homogeneous gas reaction in which PtF<sub>6</sub> and SiH<sub>2</sub>Cl<sub>2</sub> swap ligands to yield PtHF<sub>5</sub> and SiHCl<sub>2</sub>F by r2SCAN-D4//ωB97X-D3(BJ) (remark: not checked against measurements; a species has a lower, rearranged form; strong spin-orbit coupling is left out) → heat of reaction ΔH at 298 K -219.6 kJ mol⁻¹
the aqueous oxidation of the Si-H bond of Si(SiH3)2(OH)-H (a cluster model of silicon) by H2O2 with HF, 3 further explicit waters, etchant at 1 mol/L, its parts already together, multistep oxidation by DLPNO-CCSD(T)/CBS//B3LYP-D4 plus ωB97M-V/SMD solvation (remark: this method missed its lab check) → overall free-energy barrier ΔG‡ (25 °C, largest climb from the reactants or any earlier minimum) 113.2 kJ mol⁻¹, base-10 logarithm of the per-bond Eyring rate in s⁻¹ at 25 °C and a pre-associated etchant concentration of 1 mol L⁻¹ -7.0
(0001)-oriented wurtzite AlN between shorted (111)-oriented platinum electrodes, 8 cation planes thick, fcc Pt strained to fit the film, abrupt single-domain model, with 1/3 N removed for each outermost cation at its top interface, polarized away from the top interface, at the interface that the polarization points away from by r2SCAN+rVV10 (remark: not checked against measurements; an electrode reconstructed) → d(outermost film cations–first electrode plane) 2.39 angstrom, out-of-plane buckling of the electrode's atomic layer adjacent to the film 1.40 angstrom, Bader charge summed over the near half of the electrode, per interface area -5.35 e/nm², mean Bader charge q<sub>Bader</sub> of the film's outermost N -1.98 e, maximum height of the film's N atoms above its outermost cation plane 0.42 angstrom
Ir (Fm-3m), adsorbed atomic C on the (111) surface, unreconstructed, with the B step (close-packed, with a triangular microfacet), on the vicinal (332) surface with terraces 12.5 Å wide, one C per 8.1 Å of step, with C in the terrace's middle, in an fcc hollow, bonded to 3 Ir of the terrace by DFT (PBEsol) (remark: not checked against measurements; on a coarse k-mesh; may be a saddle) → energy above the most favorable binding site at the terrace center 0.30 eV
an extra Sr atom in porous organosilicate glass (SiCOH) with two methyl groups to three Si, charge +2, Fermi level at mid-gap, mean over cells' lowest sites by PBEsol on r2SCAN geometries (remark: not checked against measurements; the glass is a bond-switching model) → E<sub>sol</sub> (ref. bulk Sr) -1.01 eV, dissolution energy with respect to a free Sr atom -2.82 eV
cubic Ga<sub>7</sub>AlAs<sub>8</sub> (F-43m, No. 216), Y<sub>Ga</sub>, an ordered alloy, on the 24g site with 4 As neighbours at a mean 2.46 Å by HSE06 hybrid DFT → closest yttrium–arsenic distance, charge state 0 2.68 angstrom, displacement of Y from the lattice site in charge state 0 0.13 angstrom
Al–O bond cleavage in AlCl2(H2O)-OAl(OH)2(H2O) (a cluster model of Al2O3) by H3PO4 in aqueous solution, 1 M etchant, 3 more waters treated explicitly, bond from the metal to the incoming group forms first by LC-ωPBE-D3(BJ)/SMD//B3LYP-D4 (remark: this method missed its lab check; the metal has fewer neighbors than in many solids, so may react far more easily than its film; the metal may hold too few waters; ωB97M-V's barriers on metals are below measured ones; forms with a further bridge, which can be much lower, were left out) → overall free-energy barrier ΔG‡ (25 °C, largest climb from the reactants or any earlier minimum) 32.7 kJ mol⁻¹, base-10 logarithm of the per-bond Eyring rate in s⁻¹ at 25 °C and an etchant concentration of 1 mol L⁻¹ 7.1
cubic Au (Fm-3m, No. 225), solute W atoms by PBEsol on r2SCAN geometries (remark: the same calculation in r2SCAN missed its lab check on differences between solutes) → activation energy for vacancy-mediated diffusion at equilibrium, referenced to the most stable site 2.49 eV
Si:Mn (Fd-3m, [Mn] = 7.7×10²⁰ cm⁻³, 1.56% of Si sites), periodic array of neutral dopants, at the undoped r2SCAN lattice, site symmetry -43m, no spin-orbit coupling by HSE06 on r2SCAN geometries (remark: not checked against measurements) → theoretical bandgap of the undoped material 1.142 eV
a-InZnO (In:Zn = 1:2), In atom (bonded to 5 O; 3.33 Å from the defect) at an O vacancy (charge 0; the missing O was bonded to 2 In and 1 Zn; nearest metals Zn at 1.6 Å, In at 1.7 Å, In at 1.8 Å, In at 3.3 Å and Zn at 3.6 Å) by r2SCAN meta-GGA (remark: not checked against measurements; a learned potential made the glass; with the core hole its sign may differ) → initial-state contribution to the In 1s binding energy shift from the average over In atoms in the defect-free film 0.01 eV, initial-state indium 1s core-electron binding energy minus that of the same atom without the defect 0.00 eV
a-SiO<sub>2</sub> surface with OH coverage of 4.1 nm⁻², etch step (*O)SiF3 + HCl(g) + NH3(g) → *OH + NH3(g) + SiClF3(g) (HCl breaking the last Si-O back bond, with NH3 as the proton's relay; once the site has reacted with 2 HF), at the Si that starts bonded to F at 1.56, F at 1.57, F at 1.57 and O at 1.60 Å, whose 1.60 Å bond breaks, 1.45 nm² cell by HSE06-D3(BJ)//r2SCAN+rVV10 (remark: not checked against measurements; a proton is already shared or passed in the adsorbed state; one patch of a glass that a learned potential made; one site of one small amorphous model; the surface is metastable, as it has a lower form) → energy change on co-adsorbing the two unreacted molecules (negative means bound) -1.74 eV
a-GaZnO (Ga:Zn = 1:2), O atom (bonded to 1 Ga and 3 Zn; 2.95 Å from the defect) at an O vacancy (charge 0; the missing O was bonded to 1 Ga and 2 Zn; nearest metals Ga at 1.5 Å, Zn at 1.5 Å, Zn at 1.9 Å, Ga at 3.0 Å and Zn at 3.3 Å) by r2SCAN meta-GGA (remark: such values missed their lab check; a learned potential made the glass) → C_Q(¹⁷O) -1.31 MHz, η<sub>Q</sub> 0.31
wurtzite ZnO (P6<sub>3</sub>mc, No. 186), Ni<sub>Zn</sub>, charge 0, spin 1, about Cs symmetry, nucleus: Ni with 4 O at 1.96 to 1.99 Å, part of the defect and with the most spin by DD-PBE0 on HSE06 geometries → net unpaired spin inside the atomic Voronoi polyhedron 1.780 electrons
w-AlN, Be<sub>Al</sub>-Si<sub>Al</sub> associate, charge +1, spin 1/2, about Cs symmetry, nucleus: Si with 4 N at 1.77 to 1.78 Å, part of the defect, 4.97 Å from the atom with the most spin by HSE06 hybrid DFT (remark: the isotropic part lacks core polarization) → weakest principal silicon-29 hyperfine coupling -0.17 MHz, ²⁹Si hyperfine parameter A<sub>2</sub> (principal values ordered by magnitude) -0.23 MHz, ²⁹Si principal hyperfine coupling constant of largest magnitude -1.25 MHz
solid Ba(C11H14F6NO3)2 (C11H14F6NO3 has SMILES CCOCCOCCN=C(C=C([O-])C(F)(F)F)C(F)(F)F), molecular crystal, space group P21, 4 formula units per primitive cell by rev-vdW-DF2 → calculated density 1.817 g/cm³, unit-cell length along the unique axis 14.542 angstrom
gaseous Cr(acac)2, name: bis(acetylacetonato)chromium by G0W0@ωB97X-D3(BJ)//ωB97X-D3(BJ) (remark: not checked against measurements) → IE of occupied level 25, numbered from the top with degenerate levels merged 16.3 eV, IE of occupied level 26, numbered from the top with degenerate levels merged 17.1 eV, IE of occupied level 27, numbered from the top with degenerate levels merged 17.9 eV, IE of occupied level 28, numbered from the top with degenerate levels merged 19.1 eV, IE of occupied level 29, numbered from the top with degenerate levels merged 22.5 eV, IE of occupied level 30, numbered from the top with degenerate levels merged 23.8 eV
α-Al<sub>2</sub>O<sub>3</sub>(1-102) following HF adsorption on the bare surface to θ = 6.6 nm⁻², 1.22 nm² cell by r2SCAN+rVV10 (remark: from a provisional projection) → mean H-O ICOHP for added H bonded to 1 O -9.04 eV, ⟨ICOBI⟩(H–O), added H, CN_O = 1 0.73
pristine Mo(110) slab, band of the antisymmetric Mo-N stretch of N bonded to two C and two Mo (mixed with the skeletal bend at N bonded to two C and two Mo; one mode per cell) at the reacting site before the step NMe2* → NMe* + CH3* (earlier: NMe2 is adsorbed alone), 1.1 nm² cell by rev-vdW-DF2 → average bond length for the stretching mode 2.205 angstrom
a-GaZnO (Ga:Zn = 1:1), O atom (bonded to 2 Ga and 1 Zn; 3.18 Å from the defect) at an O vacancy holding one H (charge +1; as H on metal; the missing O was bonded to 1 Ga and 3 Zn; nearest metals Zn at 1.7 Å, Zn at 2.0 Å, Ga at 2.1 Å, Zn at 2.9 Å and Ga at 3.4 Å) by r2SCAN meta-GGA (remark: such values missed their lab check; a learned potential made the glass) → C_Q(¹⁷O) 5.37 MHz, η<sub>Q</sub> 0.85
orthorhombic Hf0.5Zr0.5O2 between W(001) electrodes with 6.0 more O per nm², O atom (bonded to 2 Zr at 2.06 to 2.49 Å and 2 Hf at 2.16 to 2.23 Å; 2.3 Å from the defect's centre; 4.3 Å into the orthorhombic Hf0.5Zr0.5O2 from the electrode's outer plane that the polarization points towards) at an O vacancy (2.1 Å into the orthorhombic Hf0.5Zr0.5O2 from the electrode's outer plane that the polarization points towards) in a stack by LAK ΔSCF on r2SCAN geometries (remark: atoms' shifts narrowly missed their lab check; one small model of the interface; the stack has a lower, rebuilt form; the oxide's binding energies are probably too high) → O 1s core-electron binding energy (CEBE) from the Fermi level, with one-line calibration to experiment 531.23 eV
diamond cubic Si (Fd-3m), Au on Si's site next to interstitial Li, charge 0, spin 1, about C3v symmetry, nucleus: Si with 4 Si at 2.35 to 2.36 Å, 3.84 Å from the atom with the most spin, mean of 6 alike by HSE06 hybrid DFT (remark: the ground state is unsure; the isotropic part lacks core polarization) → weakest principal silicon-29 hyperfine coupling -3.28 MHz, ²⁹Si hyperfine parameter A<sub>2</sub> (principal values ordered by magnitude) -3.55 MHz, ²⁹Si principal hyperfine coupling constant of largest magnitude -8.77 MHz
gaseous MnEt(CO)4, name: tetracarbonyl(ethyl)manganese by ωB97M-V//ωB97X-D3(BJ) (remark: not checked against measurements; far from the other functionals; the double hybrid and the other functionals disagree) → adiabatic ionization energy 7.45 eV
reaction Ni(acac)2* → Ni(CH3C(O)CC(CH3)O)(acac)* + H* on Al/Ni-terminated NiAl(110) precovered with 4.9 C2H5 per nm², 1.64 nm² cell, acac: acetylacetonate by rev-vdW-DF2 (remark: this method missed its lab check on clean surfaces' barriers) → intrinsic activation energy of the surface step, from the adsorbed reactant 2.12 eV, transition-state energy relative to the gas-phase reactant 1.37 eV
wurtzite GaN (P6<sub>3</sub>mc, No. 186), Fe<sub>Ga</sub>-N<sub>i</sub> associate, net spin 4 μB at charge 0 and 3 μB at charge -1 by DD-r2SCAN + one-dimensional multiphonon theory with HSE06 coupling (remark: such values missed their lab check badly, and real capture can be far faster) → electron capture cross-section σ<sub>n</sub> at room temperature via direct multiphonon emission, defect charge q = 0 before capture 6.8e-17 cm²
gaseous [AlMe2(OiPr)]2, name: isopropoxodimethylaluminium dimer by G0W0@ωB97X-D3(BJ)//ωB97X-D3(BJ) → IE of occupied level 1, numbered from the top with degenerate levels merged 9.3 eV
tetragonal WSi<sub>2</sub> (I4/mmm, No. 139), Sb hopping between interstitial positions by r2SCAN meta-GGA → Sb magnetic moment in the lowest-energy configuration 0 μ_B, ΔV<sub>rel</sub> (ground state) 28.9 Å^3, minimum Sb-W distance in the ground state 2.69 angstrom, minimum Sb-Si distance in the ground state 2.74 angstrom
the gas-phase dissociation Ge(NH2)(dmamp)⁺ → Ge(dmamp)⁺ + NH2, dmamp: 1-dimethylamino-2-methyl-2-propoxo by ωB97M-V//ωB97X-D3(BJ) (remark: not checked against measurements) → reaction energy for dissociation at 0 K 1.55 eV
a-GaZnO (Ga:Zn = 5:1), O atom (bonded to 2 Ga and 1 Zn; 1.89 Å from the defect) at interstitial H (charge +1; as a hydroxyl; nearest metals Ga at 2.4 Å, Ga at 2.4 Å, Ga at 2.5 Å, Ga at 2.9 Å and Zn at 3.1 Å) by r2SCAN meta-GGA (remark: not checked against measurements; a learned potential made the glass; without the cell's charged background, about 0.2 eV higher per unit of positive charge; with the core hole its sign may differ) → initial-state contribution to the O 1s binding energy shift from the average over O atoms in the defect-free film -0.12 eV, initial-state oxygen 1s core-electron binding energy minus that of the same atom without the defect 0.18 eV
[PtBr(H<sub>2</sub>O)<sub>3</sub>]+ (solvent: water), square planar, singlet by B3LYP-D4/C-PCM with no outer waters → maximum harmonic vibrational wavenumber 3775 cm^-1
interstitial C at the coincidence interface of Al<sub>3</sub>Sc(111) with N-terminated WC-type TaN(0001), one solute atom per 0.87 nm², matched at 1:4 surface cells, rotated by 0°, TaN strained by -1.6% and -1.6% by RPBE (remark: not checked against measurements; an idealized interface, with no sites tried inside the TaN) → segregation energy at the most stable site, relative to an interstitial site in bulk Al<sub>3</sub>Sc (negative = favourable) -0.08 eV
near-interface O vacancy in SiO<sub>2</sub>/Si(110), 5.0 Å into the amorphous SiO2 from interface 1, total charge 0, reaction: Si-Si + H2 → Si-H + H-Si by r2SCAN meta-GGA (remark: one path at one site in one model; not checked against measurements) → ΔE<sub>IS</sub> vs. neutral site + H<sub>2</sub>(g) 0.11 eV, transition-state energy relative to the isolated neutral site and gas-phase H<sub>2</sub> 2.13 eV, E<sub>FS</sub> − E(site⁰) − E(H<sub>2</sub>, gas) -0.44 eV
Zn on Al's site near the interface of amorphous Al2O3 on amorphous In3GaZn2O8, 1.2 Å into the amorphous Al2O3 from interface 2, at a site bonded to 4 O by HSE06 hybrid DFT (remark: one site in one model; a metastable level; involves a charge at which the stack's own anions bond to each other; this method missed its lab check; includes rebonding) → configuration coordinate displacement ΔQ for the +1/0 transition 7.0 amu^½ Å